compound  functional  enthalpy of reaction at 298 K [kJ mol⁻¹]
gas-phase protolysis Si(CH3)3(N(CH3)2) + CH3OH → Si(CH3)2(N(CH3)2)(OCH3) + CH4  PW6B95-D3(BJ)//ωB97X-D3(BJ)  -122.5